First-principles data

| crystal | symmetry | case | method | remark | a_iso(⁹¹Zr) [MHz] |
|---|---|---|---|---|---|
| hafnium zirconium oxide HfZrO₄ | Pc, No. 7 | vacancy–Ta complex (V_O–Ta_Hf), polar orthorhombic phase, Hf and Zr in alternate (001) planes, charge 0, spin 1/2, on the O site with 2 Hf and 2 Zr at a mean 2.19 Å, about C1 symmetry, nucleus: Zr with 6 O at 2.07 to 2.21 Å, 3.32 Å from the atom with the most spin | DFT-HSE06 | hardly checked against measurements for such a metal; the isotropic part is numerically unsure by about 3 MHz; the isotropic part lacks core polarization | 12.2 |